First-principles data

According to r2SCAN, Pb2SSe in P4/nmm, no. 129 (started as Pmn21) (remark: doubtful: it includes the strain energy of another functional's geometry) has a total-energy difference E − E_P4/nmm of -0.91 meV/atom.